compound, case, method, remark, activation energy with respect to the adsorbed reactant [eV], ETS − E(separated reactants) [eV], reverse barrier from the adsorbed products [eV], overall kinetic barrier for reaction and desorption (largest cumulative climb between any state and a later one) [eV]
diamond(110) covered with H, "reaction SiH3(g) + H* → SiH4(g) (abstraction by a radical) at a surface C atom, 1.07 nm² supercell", r²SCAN+rVV10, this method missed its lab check on barriers, 0.51, 0.28, 0.34, 0.51